Simulation summary

When a Mn-for-Ga substitution complexed with a Cd-for-Ga substitution (Mn_Ga–Cd_Ga) in wurtzite GaN (charge -1, spin 2, about Cs symmetry, nucleus: Ga with 4 N at 1.94 to 1.95 Å, 3.2 Å from the atom with the most spin, mean of 2 alike) is calculated with DD-PBE0 on HSE06 geometries (remark: the isotropic part lacks core polarization), the isotropic hyperfine parameter a(⁶⁹Ga) is 14.0 MHz and the ⁶⁹Ga anisotropic hyperfine parameter b (A∥ = a + 2b) is 0.82 MHz.